DFT results

DFT (PBE) gives LiNaClBr (R3m) (-3% biaxial strain in the (0001) plane) a low-frequency dielectric constant of 10.